- Fe<sub>3</sub>F<sub>8</sub> (Cmmm): r²SCAN+U volume 12.9 Å³ per atom
- CsLiZnO<sub>2</sub> (I-4m2): HSE06 volume 15.3 Å³ per atom